DFT results

When tetragonal (P42/nmc) Hf0.5Zr0.5O2 with Er on 6.25% of the cation sites and compensating vacancies on 1.56% of the O sites (stress-free, one quasi-random Hf15Zr15Er2O63 cell) is calculated with r2SCAN meta-GGA (remark: not checked against measurements), the shortest lattice parameter of the pseudocubic cell is 5.091 Å, the middle pseudocubic lattice parameter is 5.098 Å and the pseudocubic long-axis length is 5.191 Å. When monoclinic Hf0.5Zr0.5O2 (P21/c) alloyed with Ce at 6.25% of the metal sites (in-plane lattice fixed to the polar phase's (001) plane at 0% biaxial strain, most stable orientation of this phase, one Hf15Zr15Ce2O64 special quasirandom structure) is calculated with GGA-PBEsol (remark: not checked against measurements), the shortest lattice parameter of the pseudocubic cell is 5.061 Å, the middle pseudocubic lattice parameter is 5.260 Å and the pseudocubic long-axis length is 5.296 Å. We ran HSE06 hybrid DFT on Hf0.5Zr0.5O2:Er (18.8 cat%) in the monoclinic P21/c phase with compensating V_O on 4.69% of sites (σ = 0, single SQS configuration, Hf13Zr13Er6O61) (remark: not checked against measurements) and found that its shortest lattice parameter of the pseudocubic cell is 5.204 Å, its middle pseudocubic lattice parameter is 5.214 Å and its pseudocubic long-axis length is 5.346 Å. We ran GGA-PBEsol on silicon-doped tetragonal HfO2 (P42/nmc) at 12.5% cation substitution, dopants stacked in consecutive adjacent cation planes normal to the polar structure's b axis (variable-cell relaxation to zero stress, Hf28Si4O64 supercell) (remark: not checked against measurements) and found that its shortest lattice parameter of the pseudocubic cell is 4.962 Å, its middle pseudocubic lattice parameter is 5.052 Å and its pseudocubic long-axis length is 5.096 Å. We ran DFT-LDA on ZrO2:Ga (6.25 cat%) in the monoclinic P21/c phase with compensating V_O on 1.56% of sites (in-plane lattice fixed to the polar phase's (001) plane at +2% biaxial strain, most stable orientation of this phase, one Zr30Ga2O63 special quasirandom structure) (remark: not checked against measurements) and found that its shortest lattice parameter of the pseudocubic cell is 5.098 Å, its middle pseudocubic lattice parameter is 5.107 Å and its pseudocubic long-axis length is 5.301 Å. We ran HSE06 hybrid DFT on monoclinic Hf0.5Zr0.5O2 (P21/c) alloyed with Ge at 25% of the metal sites (σ = 0, single SQS configuration, Hf12Zr12Ge8O64) (remark: not checked against measurements; the monoclinic phase is strongly distorted) and found that its shortest lattice parameter of the pseudocubic cell is 5.016 Å, its middle pseudocubic lattice parameter is 5.029 Å and its pseudocubic long-axis length is 5.377 Å. When scandium-doped Hf0.5Zr0.5O2, antipolar orthorhombic phase (Pbca), 6.25% of cation sites doped, 1.56% of oxygen sites vacant as compensation (in-plane lattice fixed to the polar phase's (001) plane at -3% biaxial strain, most stable orientation of this phase, one Hf15Zr15Sc2O63 special quasirandom structure) is calculated with r2SCAN meta-GGA (remark: not checked against measurements), the shortest lattice parameter of the pseudocubic cell is 4.899 Å, the middle pseudocubic lattice parameter is 5.099 Å and the pseudocubic long-axis length is 5.292 Å. When monoclinic ZrO2 (P21/c) alloyed with Si and Ti at 6.25% and 6.25% of the metal sites, respectively (σ = 0, single SQS configuration, Zr28Si2Ti2O64) is calculated with r²SCAN+rVV10 (remark: not checked against measurements; the monoclinic phase is strongly distorted), the shortest lattice parameter of the pseudocubic cell is 5.099 Å, the middle pseudocubic lattice parameter is 5.108 Å and the pseudocubic long-axis length is 5.338 Å. When Si-alloyed polar Pca2₁ ZrO2 with Si on 6.25% of cation sites (in-plane lattice fixed to the polar phase's (001) plane at +2% biaxial strain, most stable orientation of this phase, one Zr30Si2O64 special quasirandom structure) is calculated with DFT-LDA (remark: not checked against measurements; the best-oriented polar phase is strongly distorted), the shortest lattice parameter of the pseudocubic cell is 4.936 Å, the middle pseudocubic lattice parameter is 5.104 Å and the pseudocubic long-axis length is 5.342 Å. We ran r²SCAN+rVV10 on Pca2₁ HfO2 (εxx = εyy = +1% referred to the polar phase's (101) plane, this phase's own lowest-energy orientation) (remark: not checked against measurements) and found that its shortest lattice parameter of the pseudocubic cell is 5.033 Å, its middle pseudocubic lattice parameter is 5.069 Å and its pseudocubic long-axis length is 5.253 Å. We ran r²SCAN+rVV10 on monoclinic HfO2 (P21/c) alloyed with Si at 6.25% of the metal sites (in-plane lattice fixed to the polar phase's (111) plane at +3% biaxial strain, most stable orientation of this phase, one Hf30Si2O64 special quasirandom structure) (remark: not checked against measurements) and found that its shortest lattice parameter of the pseudocubic cell is 4.958 Å, its middle pseudocubic lattice parameter is 5.164 Å and its pseudocubic long-axis length is 5.250 Å. We ran HSE06 hybrid DFT on monoclinic (P21/c) HfO2 with Sn on 3.12% of the cation sites (stress-free, one quasi-random Hf31SnO64 cell) (remark: not checked against measurements) and found that its shortest lattice parameter of the pseudocubic cell is 5.127 Å, its middle pseudocubic lattice parameter is 5.169 Å and its pseudocubic long-axis length is 5.307 Å. We ran GGA-PBEsol on Ge-substituted ZrO2 with the tetragonal P42/nmc structure and an Ge cation fraction of 3.12% (σ = 0, single SQS configuration, Zr31GeO64) (remark: not checked against measurements) and found that its shortest lattice parameter of the pseudocubic cell is 5.066 Å, its middle pseudocubic lattice parameter is 5.066 Å and its pseudocubic long-axis length is 5.171 Å. When monoclinic (P21/c) HfO2 with Sr on 3.12% of the cation sites and compensating vacancies on 1.56% of the O sites (clamped to the polar phase's (001) plane at +3% biaxial strain, in its own lowest orientation, one quasi-random Hf31SrO63 cell) is calculated with GGA-PBEsol (remark: not checked against measurements), the shortest lattice parameter of the pseudocubic cell is 5.091 Å, the middle pseudocubic lattice parameter is 5.174 Å and the pseudocubic long-axis length is 5.397 Å. We ran r²SCAN+rVV10 on cadmium-doped ZrO2, antipolar orthorhombic phase (Pbca), 6.25% of cation sites doped, 3.12% of oxygen sites vacant as compensation (σ = 0, single SQS configuration, Zr30Cd2O62) (remark: not checked against measurements) and found that its shortest lattice parameter of the pseudocubic cell is 5.027 Å, its middle pseudocubic lattice parameter is 5.119 Å and its pseudocubic long-axis length is 5.269 Å. We ran DFT-LDA on La,Y-codoped t-Hf0.5Zr0.5O2 (P42/nmc) with 6.25% La and 6.25% Y on the cation sublattice and 3.12% of O sites vacant for charge compensation (σ = 0, single SQS configuration, Hf14Zr14La2Y2O62) (remark: not checked against measurements) and found that its shortest lattice parameter of the pseudocubic cell is 5.079 Å, its middle pseudocubic lattice parameter is 5.080 Å and its pseudocubic long-axis length is 5.099 Å.